Computed values

crystal; case; theory; remark; BE(N 1s) relative to E_vac of the surface prior to adsorption (single-line experimental calibration) [eV]
α-cristobalite SiO2(101) with 4.9 single silanols per nm²; "N atom (in C8H23N4Ta; bonded to 2 C and Ta) of the adsorbed product of the step O-Ta(NMe2)4* + H → O-Ta(NMe2)3(NMeCH2)* + H2 (earlier: Ta(NMe2)5 binds at O-H and loses NMe2 as HNMe2), coverage 0.61 per nm²"; PBEsol ΔSCF on r2SCAN+rVV10 geometries; "its lab check passed, but had no case like this; the product may have lower forms"; 404.15